Calculated properties

Q: What does rev-vdW-DF2 give for H substituting for one Ir atom at a depth of 4.4 Å in Ir(111) (H sits at the side of the vacancy, whose formation is included)?
A: The height of H above the clean surface's top atoms is -4.78 Å, the displacement of H from the lattice site is 1.26 Å, the distance from H to the nearest Ir is 1.85 Å, the Bader charge of H is -0.04 e and the largest displacement of a host atom is 0.06 Å.

Task: estimate the rev-vdW-DF2 result for the transition state for diffusion of H into the stepped Mo(321) surface (the most weakly bound atom of an adsorbed layer of 10.8 H atoms/nm² (6 per cell), with the others left on the surface, between its most stable site up to 2.15 Å deep and that 2.15 to 4.3 Å deep).
Answer: height of H above the clean surface's top atoms -1.84 Å, distance from H to the nearest Mo 1.78 Å, distance from H to the nearest other H of the layer 3.11 Å and Bader charge of H -0.46 e